Simulation summary

Q: What does r2SCAN meta-GGA give for CsCd4As3 (R-3m)?
A: The rigidity modulus is 21 GPa and the Young's modulus of elasticity is 52 GPa.

Task: estimate the DFT (PBE) result for KBaAs (P4/nmm).
Answer: mean atomic volume 44.0 Å³ per atom